Simulation summary

According to DFT (r2SCAN), an O atom (bonded to 2 In and 2 Zn; 2.93 Å from the defect) at an O vacancy (charge +2; the missing O was bonded to 3 In; nearest metals In at 1.9 Å, In at 2.1 Å, In at 2.6 Å, Zn at 2.9 Å and Zn at 3.3 Å) in amorphous In-Zn oxide (In:Zn = 1:1) (remark: such values missed their lab check; a learned potential made the glass; the sign means little, as η is near 1) has a quadrupole coupling C_Q of ¹⁷O of -1.73 MHz and a field-gradient asymmetry η of 0.90.
At the HSE06 on r2SCAN geometries level, a Ga atom (bonded to 4 O; 3.43 Å from the defect) at interstitial H (charge +1; as a hydroxyl; nearest metals Zn at 2.5 Å, Zn at 2.7 Å, In at 2.7 Å, Zn at 2.7 Å and Ga at 2.8 Å) in amorphous In-Ga-Zn oxide (In:Ga:Zn = 1:3:6) (remark: such values missed their lab check; a learned potential made the glass; includes a lasting rearrangement of the glass) shows a quadrupole coupling C_Q of ⁷¹Ga of 21.5 MHz.
At the DFT (r2SCAN) level, an In atom (bonded to 5 O and 1 H; to 6 O without the defect; 2.07 Å from the defect) at an O vacancy holding one H (charge -1; as H on metal; the missing O was bonded to 3 In and 1 Zn; nearest metals Zn at 1.6 Å, In at 2.1 Å, In at 2.2 Å, In at 3.6 Å and In at 3.7 Å) in a-In–Ga–Zn–O with cation ratio In:Ga:Zn = 4:1:1 (remark: such values missed their lab check, which had only other elements; a learned potential made the glass; it may ionize in a larger cell; metals trap two of the electrons, and in HSE06 such forms are almost never as stable as charge +1; includes a lasting rearrangement of the glass) shows a quadrupole coupling C_Q of ¹¹⁵In of -135 MHz and a field-gradient asymmetry η of 0.78.
According to DFT-PBEsol, anatase TiO₂ co-doped with 1 Bi and 1 Ta on Ti sites per 8 formula units (relaxed to zero stress, lowest-energy configuration sampled, SG P1, axes as in ideal anatase, a ≤ b) (remark: not checked against measurements) has a lattice constant a of 3.783 Å, a lattice constant b of 3.843 Å, a lattice constant c of 10.308 Å, a volume per formula unit of 37.47 Å³ and a largest deviation of a cell angle from 90° of 0.3 degrees.
At the DFT (LDA) level, wz-GaN with a cation-site La concentration of 16.7% ((0001) film, 0% biaxial strain, one Ga₄₀La₈N₄₈ SQS) (remark: the same calculation in r2SCAN+rVV10 missed its lab check) shows an optical permittivity perpendicular to c of 6.66 and an optical permittivity along c of 6.74.
According to DFT (LDA), a 3-layer stack of H-MoTe2 in AbA BcB CaC stacking (stacking listed bottom to top, anions in uppercase, under an out-of-plane electric field D/ε0, positive pointing up, fixed atomic positions, step = top minus bottom vacuum potential, excluding the drop of the applied field itself) (remark: not checked against measurements) has an electrostatic potential step at -2 V/nm of -3937.6 mV, an electrostatic potential step at -1 V/nm of -2038.1 mV, an electrostatic potential step at -0.4 V/nm of -898.8 mV, an electrostatic potential step at 0 V/nm of -139.2 mV, an electrostatic potential step at 0.4 V/nm of 620.5 mV and an electrostatic potential step at 1 V/nm of 1759.2 mV.
According to rev-vdW-DF2, the reaction Al(Me-amd)* → Al* + Me-amd* on Al-terminated θ-CuAl2(001) precovered with 8.2 N per nm² (1.46 nm² cell, Me-amd: N,N'-dimethylacetamidinate) (remark: this method missed its lab check on clean surfaces' barriers; the surface itself rearranges; the saddle has no imaginary mode on a rigid slab; the search may have missed a lower arrangement of the layer; may include a further rebuilding of the surface; the barrier may be too low, as DFT didn't follow the whole path; DFT didn't follow the whole path) has an activation barrier from the adsorbed reactant of 1.15 eV.
At the ωB97X-D3(BJ) level, gaseous WO2H2⁺ (doublet, cation of: dihydridodioxotungsten) shows a shortest W-O distance (center to ligand) of 1.652 Å, a longest W-O distance (center to ligand) of 1.814 Å, a W-H distance (center to ligand) of 1.700 Å, a H-W-H angle of 120 degrees, a smallest H-W-O angle of 104 degrees and a largest H-W-O angle of 112 degrees.
At the RPBE//rev-vdW-DF2 level, SiO adsorbed on Ru(10-11) (remark: the same calculation in rev-vdW-DF2 missed its lab check on binding energies) shows a harmonic free energy of adsorption at 10 Pa (200 °C) of -1.52 eV, a harmonic free energy of adsorption at 10 Pa (300 °C) of -1.27 eV and a harmonic free energy of adsorption at 10 Pa (400 °C) of -1.02 eV.
According to hybrid DFT (HSE06), the Si_Zr–Oᵢ complex in monoclinic zirconium dioxide (most stable configuration of each charge state) (remark: the supercell may bias an open shell's anisotropy; not checked against measurements) has a lowest principal value of the elastic dipole (positive if it expands the crystal) (charge +1, Fermi level at the valence band top) of -9.0 eV, a middle principal value of the elastic dipole (positive if it expands the crystal) (charge +1, Fermi level at the valence band top) of -3.9 eV and a highest principal value of the elastic dipole (positive if it expands the crystal) (charge +1, Fermi level at the valence band top) of 12.0 eV.
At the a collision-limit estimate on ωB97M-V//PBE0-D3(BJ) level, the gas-phase reaction BHEt2 → BHEt + Et (remark: not checked against measurements) shows a log10 of an upper bound on the high-pressure rate constant in s⁻¹ (200 °C) of -27.0, a log10 of an upper bound on the high-pressure rate constant in s⁻¹ (300 °C) of -18.7 and a log10 of an upper bound on the high-pressure rate constant in s⁻¹ (400 °C) of -13.0.
According to DFT (r2SCAN), CaNi2P2 (I4/mmm) (remark: not checked against measurements) has a squared Drude plasma energy (along a) of 19.0 eV² and a squared Drude plasma energy (along c) of 28.1 eV².
According to r2SCAN + transition-state theory with a kT/h prefactor, normal O site near the interface of an amorphous Al₂O₃ film on amorphous InGa₃Zn₂O₈ (5.2 Å into the amorphous Al2O3 from interface 1, total charge +1, reaction: O-H → H on another O, sought towards the channel's middle) (remark: one path at one site in one model; not checked against measurements) has a log10 of the zero-point-corrected reverse rate per second (at 125 °C) of 0.9 and a log10 of the zero-point-corrected reverse rate per second (at 400 °C) of 6.0.
According to PBE0-D3(BJ)//ωB97X-D3(BJ), the gas-phase dissociation Ta(NtBu) → Ta + NtBu (remark: not checked against measurements; an atom's spin-orbit lowering may be too small) has a bond dissociation energy at 0 K of 5.68 eV.
At the DFT-PBEsol level, O-deficient orthorhombic Pca2_1 HfO₂ with uncompensated vacancies on 4.69% of the O sites (mechanically free, Hf₃₂O₆₁ cell, monodomain, long axis as 1, polarization as 3, sign of P taken from the fluorite reference) (remark: not checked against measurements) shows an elastic constant C44 of 90 GPa, an elastic constant C55 of 92 GPa and an elastic constant C66 of 133 GPa.
At the r2SCAN+rVV10 level, wz-AlN:Mg,Si with 8.33% Mg and 8.33% Si as percentages of all cation sites ((0001) film, +3% biaxial strain, one Al₄₀Mg₄Si₄N₄₈ SQS) (remark: this method missed its lab check) shows an optical permittivity perpendicular to c of 4.31 and an optical permittivity along c of 4.46.